First-principles data

C on O's site in a stack of amorphous SiO2 between Mo(110) electrodes with 1.8 more O per nm², 9.0 Å from the electrode's outer plane at interface 1, in the amorphous SiO2, at a site bonded to 2 Si, 8.9×10¹³ per cm²; HSE (remark: one site in one model); charge state at the electrode Fermi level 0.00 e; ΔN_Bader of the electrode due to the defect (positive for electrons gained) -0.03; d(C–Si), shortest bond of the C atom 1.79 angstrom; charge state of the C atom by Bader charge partitioning -1.51 e
gas-phase reaction Sb(NMe2)3 + H2O → Sb(NMe2)2(OH) + HNMe2; r²SCAN-D4//PBE0-D3(BJ) (remark: not checked against measurements; the barrier from the reactants' complex may be much higher); ΔH‡ (298 K), one step, relative to separated reactants 5.4 kJ/mol
slab model of the orthorhombic Pca21 HfO2 (110) surface (free-standing, 8 cation layers), polar axis c, with 1 NH3 taken up on each face per 36 Å² cell; one-shot HSE06 on r²SCAN+rVV10 orbitals and geometries (remark: not checked against measurements; sensitive to the arrangement of H; the k-mesh can miss a band edge); IP (average of both sides) 6.43 eV; depth of the conduction band minimum below the vacuum level, averaged over both faces 1.10 eV; calculated bandgap energy (counting any surface states) 5.33 eV
amorphous In-Ga oxide (In:Ga = 3:1), O atom (bonded to 3 In; 2.71 Å from the defect) at an O vacancy (charge 0; the missing O was bonded to 4 In; nearest metals In at 1.9 Å, In at 2.1 Å, In at 2.3 Å, In at 3.0 Å and Ga at 3.2 Å); r²SCAN (remark: such values missed their lab check; a learned potential made the glass; it may ionize in a larger cell); C_Q (e²qQ/h) of ¹⁷O 4.71 MHz; EFG asymmetry parameter η 0.56
Cl-covered Ni(111) at a coverage of 4.8 Cl atoms/nm², starting from the clean surface, removal of one surface atom as NiCl2(g), 0.62 nm² cell; r²SCAN+rVV10 (remark: not checked against measurements; an upper bound; its electronic state is in doubt); removal energy at the easiest site found, with any ligands taken from the surface 5.44 eV
gas-phase TS connecting the reactants C6H5NH2 and cyclo[OSiH2OSiH2OSiH2OSiH2] with the product C6H5NHSiH2OSiH2OSiH2OSiH2OH, singlet path; second reactant: a molecular model of a siloxane ring of four Si; surface modeled: silica; ωB97X-D3(BJ); distance between the Si and N atoms of the bond being made 1.87 angstrom; Si–N Mayer bond order (forming bond) 0.79
gaseous TiCl3(OSiH3), name: trichloro(siloxo)titanium; binary-encounter-Bethe (BEB) theory on Hartree-Fock orbitals with an ωB97M-V threshold (remark: not checked against measurements; Hartree-Fock's electronic state may differ from DFT's); total electron-impact ionization cross section Q_ion(12 eV) 0.0604 Å²; total electron-impact ionization cross section Q_ion(15 eV) 1.32 Å²; total electron-impact ionization cross section Q_ion(20 eV) 5.37 Å²; total electron-impact ionization cross section Q_ion(30 eV) 11.0 Å²; total electron-impact ionization cross section Q_ion(50 eV) 15.5 Å²; total electron-impact ionization cross section Q_ion(70 eV) 16.5 Å²
Co segregated to the coincidence interface between Cu(111) and C-terminated 3C-SiC(-1-1-1), one solute atom per 0.72 nm², matched at 13:9 surface cells, rotated by 13.9°, SiC strained by -1.4% and -1.4%; r²SCAN (remark: not checked against measurements; an idealized interface, with no sites tried inside the SiC; may not be fully relaxed); free-surface segregation energy of a solute from a substitutional site in bulk Cu to the Cu fracture surface (negative if bound) 0.01 eV
gas-phase protolysis Al(CH3CH(CH3)O)(CH3)2 + HCl → Al(CH3CH(CH3)O)(CH3)Cl + CH4; ωB97M-V//ωB97X-D3(BJ); Eckart tunneling coefficient of the highest-lying transition state at 100 °C 1.3; Eckart tunneling coefficient of the highest-lying transition state at 200 °C 1.2; Eckart tunneling coefficient of the highest-lying transition state at 300 °C 1.1; Eckart tunneling coefficient of the highest-lying transition state at 400 °C 1.1
amorphous SiO2 on monolayer MoS2, O atom (bonded to 1 Si at 1.54 Å; 0.0 Å from the defect's centre; 0.7 Å into the amorphous SiO2 from the interface) at an O dangling bond (backed by one Si) (charge -1; 0.7 Å into the amorphous SiO2 from the interface) in a stack; HSE06 on HSE06+D3(BJ) geometries (remark: one small model of the interface); ground-state IAO charge of O -1.05 e
bare TiN(100), reaction [C2H3O2]* + MoO2Br2 → Br* + [C2H3O2]MoO2Br* at a full inhibitor layer of acetic acid (bound by AcOH → C2H3O2* + ½ H2; 5.6 per nm²), 1.78 nm² cell, gas at 10 Pa; transition-state theory on rev-vdW-DF2//r²SCAN+rVV10 (remark: not checked against measurements; from a constrained structure, not a true saddle; in the adsorbed product the ligand only bridges to the surface; the constraint may raise the top; with estimated vibrations); log k_b (base 10, backward reaction, s⁻¹) at 400 °C 7.0
rutile SnO2 (P42/mnm), aluminum substitutional on tin (AlSn), in its lowest form at each charge; DD-r²SCAN (remark: the supercell may bias an open shell's anisotropy; not checked against measurements); rate of change of the formation energy with equibiaxial tensile strain in (001), charge +1, Fermi level at the top of the valence band 61 meV/%; lowest slope of formation energy vs. tensile strain among defect orientations, uniaxial stress along [100], charge +1, Fermi level at the valence band maximum 9 meV/%; max ∂E_form/∂ε for [100] uniaxial stress, tension positive, maximum taken over orientations, charge state q = +1, ε_F = VBM 15 meV/%